First-principles data

- B2SeS2 (I41md): r2SCAN meta-GGA powder SHG coefficient 3.21 pm/V, d_max for E(2ω) ∥ E(ω) 4.00 pm/V, Miller's ratio 0.023 pm/V
- hexagonal Nb5Ga4 (#193): r2SCAN meta-GGA Nb RMS displacement per axis at 298 K 0.066 Å, Ga RMS displacement per axis at 298 K 0.072 Å